DFT results

compound  space group  case  method  result
Cd3SnS2Se2  P3m1  on the lattice of Cd3ZnS2Se2  DFT-PBE  mean nearest-neighbour distance 2.542 Å; average nearest-neighbor distance at the 4-coordinate Sn site 2.806 Å
Co3PdPt2  P3m1, No. 156  on the lattice of Co3PdNi2  DFT-PBEsol  mean nearest-neighbour distance 2.426 Å; average nearest-neighbor distance at the 12-coordinate Pt site 2.577 Å
SnAsSe3  -  freestanding sheet, +1.2% uniaxial strain in its plane, at right angles to a shortest lattice vector  DFT-PBEsol  mean nearest-neighbour distance 2.483 Å; distance between the outermost atomic planes 3.554 Å; distance from selenium to the closest atom in its first coordination shell 2.378 Å; distance from selenium to the furthest atom in its first coordination sphere 2.389 Å; in-plane strain perpendicular to the loading direction -0.854 %
ordered Nb0.5Ta0.5N  P-3m1, No. 164  on the lattice of HfTaN2  DFT-PBE  mean nearest-neighbour distance 2.262 Å; average nearest-neighbor distance at the 6-coordinate Nb site 2.300 Å